Calculated properties

1. Ca5ZnO6 [C2/m], (20-1) surface: r2SCAN+rVV10 surface energy 0.91 J/m²
2. Ta2MoBe2 [P4/mbm, tetragonal], (001) slab: r2SCAN surface energy 3.38 J/m²